rhombohedral VZn3Ga3 (R-3m) / r2SCAN / elastic stiffness constant C33 184.7 GPa / elastic stiffness constant C44 52.65 GPa / ν (Hill average) 0.247 / speed of sound (longitudinal, polycrystalline) 5.229 km s⁻¹ / aggregate shear-wave velocity VS 3.032 km s⁻¹ / Debye temperature from elastic wave velocities 401.4 K
tetragonal Cr2Mn3Al (P4/mmm) / PBEsol / elastic stiffness constant C33 422.5 GPa / elastic stiffness constant C44 126.9 GPa / ν (Hill average) 0.269 / speed of sound (longitudinal, polycrystalline) 7.682 km s⁻¹ / aggregate shear-wave velocity VS 4.318 km s⁻¹ / Debye temperature from elastic wave velocities 641.5 K
tetragonal Pt7ZnSi2 (I4/mmm) / PBEsol / elastic stiffness constant C33 329.7 GPa / elastic stiffness constant C44 73.44 GPa / ν (Hill average) 0.348 / speed of sound (longitudinal, polycrystalline) 4.540 km s⁻¹ / aggregate shear-wave velocity VS 2.190 km s⁻¹ / Debye temperature from elastic wave velocities 297.0 K
tetragonal La2Sc2BiSb (I4mm) / AM05 / elastic stiffness constant C33 115.7 GPa / elastic stiffness constant C44 24.80 GPa / ν (Hill average) 0.287 / speed of sound (longitudinal, polycrystalline) 3.942 km s⁻¹ / aggregate shear-wave velocity VS 2.153 km s⁻¹ / Debye temperature from elastic wave velocities 233.5 K
tetragonal MgHgPbSiP4 (I-4) / r2SCAN / elastic stiffness constant C33 95.21 GPa / elastic stiffness constant C44 42.07 GPa / energy of mixing ΔE_mix (reference states: MgHgSi2P4 and MgHgPb2P4, both in space group I-4) 1.808 meV atom⁻¹ / ν (Hill average) 0.294 / speed of sound (longitudinal, polycrystalline) 4.607 km s⁻¹ / aggregate shear-wave velocity VS 2.489 km s⁻¹
hexagonal ZrNiSi (P63mc) / PBEsol / elastic stiffness constant C33 237.6 GPa / elastic stiffness constant C44 119.3 GPa / ν (Hill average) 0.256 / speed of sound (longitudinal, polycrystalline) 6.725 km s⁻¹ / aggregate shear-wave velocity VS 3.849 km s⁻¹ / Debye temperature from elastic wave velocities 517.2 K
hexagonal TiNbAlN (P-6m2) / PBEsol / elastic stiffness constant C33 327.6 GPa / elastic stiffness constant C44 140.2 GPa / ν (Hill average) 0.232 / speed of sound (longitudinal, polycrystalline) 7.758 km s⁻¹ / aggregate shear-wave velocity VS 4.583 km s⁻¹ / Debye temperature from elastic wave velocities 636.7 K
tetragonal CdSiSb2 (I-42d) / r2SCAN / elastic stiffness constant C33 69.80 GPa / elastic stiffness constant C44 34.92 GPa / ν (Hill average) 0.284 / speed of sound (longitudinal, polycrystalline) 4.047 km s⁻¹ / aggregate shear-wave velocity VS 2.224 km s⁻¹ / Debye temperature from elastic wave velocities 236.5 K
tetragonal Hf2SiAsTe2 (P-4m2) / rVV10 / elastic stiffness constant C33 47.16 GPa / elastic stiffness constant C44 18.63 GPa / ν (Hill average) 0.229
rhombohedral Ti3Ru4Zn (R-3m) / PBEsol / elastic stiffness constant C33 357.1 GPa / elastic stiffness constant C44 96.89 GPa / ν (Hill average) 0.315 / speed of sound (longitudinal, polycrystalline) 6.228 km s⁻¹ / aggregate shear-wave velocity VS 3.240 km s⁻¹ / Debye temperature from elastic wave velocities 449.5 K
hexagonal Ba5Ga2Al3Sn (P-6m2) / PBEsol / elastic stiffness constant C33 69.08 GPa / elastic stiffness constant C44 19.92 GPa / ν (Hill average) 0.227
Sb2S2Te (R3m) / rVV10 / elastic stiffness constant C33 46.26 GPa / elastic stiffness constant C44 21.95 GPa / ν (Hill average) 0.266
trigonal RbNaPb2As2 (P3m1) / PBEsol / elastic stiffness constant C33 26.26 GPa / elastic stiffness constant C44 13.09 GPa / ν (Hill average) 0.268 / speed of sound (longitudinal, polycrystalline) 2.616 km s⁻¹ / aggregate shear-wave velocity VS 1.473 km s⁻¹ / Debye temperature from elastic wave velocities 154.8 K
tetragonal Nb2Ir9Rh (P4/mmm) / PBEsol / elastic stiffness constant C33 573.5 GPa / elastic stiffness constant C44 254.3 GPa / ν (Hill average) 0.244
trigonal HfTa3C2 (P-3m1) / HISS / elastic stiffness constant C33 526.9 GPa / elastic stiffness constant C44 151.6 GPa / ν (Hill average) 0.211
ZnHfN2 (I-42d) / PBEsol / elastic stiffness constant C33 220.6 GPa / elastic stiffness constant C44 69.50 GPa / ν (Hill average) 0.357 / speed of sound (longitudinal, polycrystalline) 5.069 km s⁻¹ / aggregate shear-wave velocity VS 2.390 km s⁻¹ / Debye temperature from elastic wave velocities 338.3 K